{"compound": "cleavage of chlorine from surface-bound AlCl3F, with AlCl2F and Cl both staying adsorbed, on Al3Ti(110) terminated by aluminum", "method": "harmonic transition-state theory on RPBE//rev-vdW-DF2", "log10 k_f(200 °C) in s⁻¹": 12.4, "log10 k_f(300 °C) in s⁻¹": 12.4, "log10 k_f(400 °C) in s⁻¹": 12.4, "log10 of the reverse reaction rate per site in s⁻¹ at unit coverages and 300 °C": 8.2}
{"compound": "one Mo atom on free-standing monolayer 1H-MoSe2 with two neighbouring empty Se columns", "method": "RPBE on r²SCAN+rVV10 geometries", "remark": "not checked against measurements; leaving the opening costs more", "through-plane migration barrier across the sheet from the landing site [eV]": 0.84}
{"compound": "short-circuited Pt(001)/BaTiO3(001)/Pt(001) capacitor with a tetragonal P4mm film", "system": "17 cation planes thick, ending in BaO, fcc Pt strained to fit the film, abrupt single-domain model", "method": "TASK on r²SCAN+rVV10 geometries", "remark": "not checked against measurements", "electric field across the film thickness (negative when opposing the polarisation) [MV/cm]": 1.6}
{"compound": "amorphous TiO2 with 4.1 OH per nm²", "system": "bis(ethylcyclopentadienyl)ruthenium adsorbed on a full inhibitor layer of (dimethylamino)trimethylsilane (bound by SiMe3(NMe2) + H* → SiC3H9* + C2H7N; 3.4 per nm²), 1.46 nm² cell", "method": "transition-state theory on HSE06-D3(BJ)//r²SCAN+rVV10", "remark": "not checked against measurements; one patch of a glass that a learned potential made; with estimated vibrations", "Arrhenius E_des for intact molecular desorption at 250 °C [eV]": 0.66, "log10(k_des/s⁻¹) for molecular desorption at 150 °C": 10.3, "log10(k_des/s⁻¹) for molecular desorption at 250 °C": 11.8, "log10(k_des/s⁻¹) for molecular desorption at 350 °C": 12.9}
{"compound": "ScF3(100), fivefold site", "system": "reaction Sc* + 3 F* + 3 HCOOH(g) → Sc vacancy + Sc(HCOO)3(g) + 3 HF(g) at a top Sc atom (originally bonded to 5 F), 1.62 nm^2 surface supercell", "method": "r²SCAN+rVV10", "remark": "this method missed its lab check on which materials etch; the vacancy's form may be peculiar to r2SCAN+rVV10", "overall reaction energy, normalized per atom removed [eV]": 5.03}
{"compound": "gas-phase ion-pair formation e⁻ + SeH(OEt) → Se(OEt)⁺ + H⁻ + e⁻", "method": "PBE0-D3(BJ)//ωB97X-D3(BJ)", "remark": "not checked against measurements", "thermodynamic energy threshold E_thr at 0 K [eV]": 10.78}
{"compound": "amorphous InGaZnO4", "system": "Ga atom (with a share of the trapped electrons; neighbours O at 1.96, 2.05 and 2.11 Å; nearest metal Zn at 2.54 Å; 3.35 Å from the defect) at an O vacancy (charge 0; the missing O was bonded to 2 Ga and 1 Zn; nearest metals Ga at 1.1 Å, Zn at 2.1 Å, Ga at 2.8 Å, Ga at 3.0 Å and Ga at 3.2 Å)", "method": "r2SCAN", "remark": "a learned potential made the glass", "s-electron gain inside the atomic sphere vs. the same atom with no defect": 0.27}
{"compound": "hydroxylated monoclinic ZrO2(-111), with 4.5 bridging OH per nm²", "system": "MoO2Cl2 adsorbed on a full inhibitor layer of butylphosphonic acid (bound by BuPO3H2 + OH* → PC4H10O3* + H2O; 4.5 per nm²), less one molecule per cell,, 1.33 nm² cell", "method": "optB88-vdW//r²SCAN+rVV10", "remark": "not checked against measurements; includes a rearrangement of the surface; the reference layer relaxed to a lower form", "adsorption energy of the intact molecule, negative when bound [eV]": -0.75}
{"compound": "Ga-Zn-O in the amorphous phase (Ga:Zn at. ratio 1:5)", "system": "Zn atom (bonded to 4 O; 3.89 Å from the defect) (the higher in shift of 2 such) at interstitial H (charge +1; as a hydroxyl; nearest metals Zn at 2.6 Å, Zn at 2.7 Å, Zn at 2.8 Å, Zn at 3.0 Å and Zn at 3.0 Å)", "method": "r2SCAN", "remark": "not checked against measurements; a learned potential made the glass; includes a lasting rearrangement of the glass; without the cell's charged background, about 0.2 eV higher per unit of positive charge; with the core hole its sign may differ", "initial-state chemical shift of the Zn 1s binding energy from its mean in the defect-free film [eV]": -0.20, "initial-state Zn 1s core-level binding energy shift relative to the same atom in the defect-free structure [eV]": -0.01}
{"compound": "vacancy on an N site in a stack of amorphous Ta2O5 with TiN(001) electrodes on both sides", "system": "4.2 Å into the electrode, measured from interface 1, bonded to 6×Ti, 8.6×10¹³/cm²", "method": "HSE06", "remark": "one site in one model; not checked against measurements", "E^f at E_F of the metal electrode, vs. N2 molecules [eV]": 2.57}
{"compound": "Cu", "space_group": "Fm-3m", "system": "free-standing (111) nanofilm (thickness 1.86 nm), 9-atomic-layer slab, ordered F adsorption on the top side at a coverage of 9 × 10¹⁴ atoms/cm², conduction along [1-21] at 300 K", "method": "PBEsol on rescaled r²SCAN geometries", "remark": "not checked against measurements", "Sharvin conductance per unit width [G₀/nm]": 23.8, "G_ballistic/A [×10¹⁵ S/m²]": 0.995, "Sharvin conductance per unit area relative to the bulk value": 0.875, "electrical conductivity normalized to the bulk value for the same constant relaxation time": 0.735, "G_bal/G_bal,clean along the same crystal direction": 0.896}
{"compound": "single Ru adatom on one pseudomorphic layer of Pt grown on W(110)", "method": "r²SCAN+rVV10", "remark": "the added element's arrangement is assumed", "closest Pt separation at the diffusion saddle point (lowest-barrier hop) [Å]": 2.51, "z_TS − z_top(clean) for the lowest-barrier hop [Å]": 2.06, "Bader charge at the transition state of the lowest-barrier hop [e]": 0.29, "absolute Hirshfeld spin moment of the adatom at the saddle point of the easiest hop [μB]": 2.77}